We ran DFT-PBEsol on HfTiN (Pmn21) and found that its ΔHf is -1.41 eV atom⁻¹.
When AuCd-type MoPt is calculated with MEAM (force field), the V/N is 14.8 Å^3/atom.